A neutral hydrogen interstitial defect (H_i) in Br1 Cd1 Sb1 Sr1 [R-3m] (32-site supercell) was studied in rev-vdW-DF2 (remark: doubtful: the moment doesn't fit the electron count, so bands are partly filled on this k-mesh), where its total magnetization of the cell equals 0.781 μB and its maximum atom-resolved spin moment equals 0.103 μB. Sn substituting for Ni in Ni2SiO4 [Fd-3m] (1 in 8) was studied in GGA-PBEsol, where its total magnetization of the cell equals 12.04 μB and its maximum atom-resolved spin moment equals 1.504 μB.